Calculated properties

Within HSE, an O-for-C substitution (OC) in 4H-silicon carbide (Wyckoff 2b site, 4-fold coordinated by Si, mean neighbour distance 1.88 Å) is found to have a distance between O and its nearest neighbor Si in the +1 charge state of 1.84 Å, an O off-site displacement, q = +1 of 0.39 Å, a distance between O and its nearest neighbor Si in the 0 charge state of 1.75 Å and an O off-site displacement, q = 0 of 0.73 Å.